DFT results

SiHCl$_{3}$* → SiHCl$_{2}$* + Cl* step on Si-terminated NbSi$_{2}$(10-12) at a N(CH$_{3}$)$_{2}$ precoverage of 3.9 nm⁻², 1.53 nm² cell by harmonic transition-state theory on RPBE//rev-vdW-DF2 (remark: the surface itself rearranges; the layer rearranges into a higher form than its reference, and a lower one may exist; the barrier may be too low, as DFT didn't follow the whole path) => log10 of the backward rate constant in s⁻¹ (300 °C, per site at unit coverages) 8.3
fluorine-assisted abstraction CH$_{3}$OH* + F* → CH$_{3}$O* + HF* on Ir(211) precovered with 12.8 F per nm², 1.09 nm² cell by harmonic transition-state theory on optB88-vdW//rev-vdW-DF2 (remark: the same calculation in rev-vdW-DF2 missed its lab check on clean surfaces' barriers; the layer rearranges into a higher form than its reference, and a lower one may exist; an adsorbed state may be short-lived) => log10 of the backward rate constant in s⁻¹ (300 °C, per site at unit coverages) 13.1
SiI$_{3}$N(C(CH$_{3}$)(NCH(CH$_{3}$)$_{2}$))(CH(CH$_{3}$)$_{2}$)* → iPr-amd* + SiI$_{3}$* on the Co/Si-terminated CoSi$_{2}$(110) surface, iPr-amd: N,N'-diisopropylacetamidinate by harmonic transition-state theory on RPBE//rev-vdW-DF2 => log10 of the backward rate constant in s⁻¹ (300 °C, per site at unit coverages) -12.4, log10 of the reaction probability per collision from the gas (300 °C) -26.8
the reaction SiHCl3* → SiCl3* + H* on Ni/Si-terminated NiSi(010) (axes b < a < c) by harmonic transition-state theory on RPBE//rev-vdW-DF2 => log10 of the backward rate constant in s⁻¹ (300 °C, per site at unit coverages) 6.5, log10 of the reaction probability per collision from the gas (300 °C) -5.9
SiH$_{2}$I* ⟶ SiH$_{2}$* + I* on the Si-terminated ZrSi$_{2}$(021) surface (c < a < b) by harmonic transition-state theory on rev-vdW-DF2 (remark: this method missed its lab check on barriers) => log10 of the backward rate constant in s⁻¹ (300 °C, per site at unit coverages) 4.9
the reaction Si2H6* + F* → SiH3SiH2* + HF* on Si-terminated Mo5Si3(110) by harmonic transition-state theory on r²SCAN+rVV10//rev-vdW-DF2 (remark: the same calculation in rev-vdW-DF2 missed its lab check on barriers; an earlier saddle may be higher; a reactant or product has no intact minimum) => log10 of the backward rate constant in s⁻¹ (300 °C, per site at unit coverages) 7.7
reaction CO* → C* + O* on Si/Ti-terminated C54-TiSi2(131) (axes a < b < c) by harmonic transition-state theory on rev-vdW-DF2 (remark: this method missed its lab check on barriers; the surface itself rearranges) => log10 of the backward rate constant in s⁻¹ (300 °C, per site at unit coverages) -4.5
the reaction RuCl2(CO)3* + B* → RuCl(CO)3* + BCl* on Ru(0001) by harmonic transition-state theory on optB88-vdW//rev-vdW-DF2 (remark: the same calculation in rev-vdW-DF2 missed its lab check on barriers; a ligand is bound by another atom than usual) => log10 of the backward rate constant in s⁻¹ (300 °C, per site at unit coverages) 1.6
reaction SiH4* → SiH3* + H* on Si-terminated IrSi(011) (axes b < a < c) precovered with 4.4 PF3 per nm², 1.57 nm² cell by harmonic transition-state theory on r²SCAN+rVV10//rev-vdW-DF2 (remark: the same calculation in rev-vdW-DF2 missed its lab check on clean surfaces' barriers; an adsorbed state may be short-lived; the saddle is mainly another motion than the bond's breaking) => log10 of the backward rate constant in s⁻¹ (300 °C, per site at unit coverages) 4.4
ligand-dissociation step Rh(cyclo[CCHCHCHCH])(CH$_{2}$CHCHCH$_{2}$)* ⟶ Rh(CH$_{2}$CHCHCH$_{2}$)* + cyclo[CCHCHCHCH]* at the Rh(100) surface by harmonic transition-state theory on r²SCAN+rVV10//rev-vdW-DF2 (remark: the same calculation in rev-vdW-DF2 missed its lab check on barriers) => log10 of the backward rate constant in s⁻¹ (300 °C, per site at unit coverages) 11.9
reaction Al(CH3)3* → Al(CH3)2* + CH3* on Al-terminated RuAl(100) precovered with 3.1 (Cp) per nm², 1.61 nm² cell by harmonic transition-state theory on RPBE//rev-vdW-DF2 (remark: an adsorbed state may be short-lived; the barrier may be far too high, as the path may not begin at the reactant's lowest pose) => log10 of the backward rate constant in s⁻¹ (300 °C, per site at unit coverages) -6.3
Si$_{3}$H$_{8}$* → SiH$_{3}$SiHSiH$_{3}$* + H* step on Si-terminated Mo$_{3}$Si(110) at a PF$_{3}$ precoverage of 3.7 nm⁻², 1.35 nm² cell by harmonic transition-state theory on RPBE//rev-vdW-DF2 (remark: the layer rearranges into a higher form than its reference, and a lower one may exist; the barrier may be too high, as the path starts above the reactants' lowest state) => log10 of the backward rate constant in s⁻¹ (300 °C, per site at unit coverages) 1.9
reaction SiCl3N(C(CH3)(NCH3))(CH3)* → Me-amd* + SiCl3* on Sc/Si-terminated ScSi(010) (axes c < a < b), Me-amd: N,N'-dimethylacetamidinate by harmonic transition-state theory on RPBE//rev-vdW-DF2 (remark: only an estimate, as no saddle converged; a reactant or product has no intact minimum) => log10 of the backward rate constant in s⁻¹ (300 °C, per site at unit coverages) -9.4
surface reaction HCO_ads → CH_ads + O_ads on Ti$_{5}$Si$_{3}$(0001), Si/Ti termination by harmonic transition-state theory on r²SCAN+rVV10//rev-vdW-DF2 (remark: the same calculation in rev-vdW-DF2 missed its lab check on barriers; run without spin, with rev-vdW-DF2's change with spin added; the program warned about an electronic state; an adsorbed atom has sunk below the surface) => log10 of the backward rate constant in s⁻¹ (300 °C, per site at unit coverages) -14.5
the reaction SiHCl3* → SiHCl2* + Cl* on Si-terminated tetragonal MoSi2(112) precovered with 5.6 I per nm², 1.24 nm² cell by harmonic transition-state theory on rev-vdW-DF2 (remark: this method missed its lab check on clean surfaces' barriers; the surface itself rearranges; the layer rearranges into a higher form than its reference, and a lower one may exist; the barrier may be too high, as the path starts above the reactants' lowest state; the search may have missed a lower arrangement of the layer) => log10 of the backward rate constant in s⁻¹ (300 °C, per site at unit coverages) 2.2
CCC(a) → C2(a) + C(a), CoAl(110), Al/Co termination by harmonic transition-state theory on RPBE//rev-vdW-DF2 (remark: the program warned about an electronic state) => log10 of the backward rate constant in s⁻¹ (300 °C, per site at unit coverages) 2.1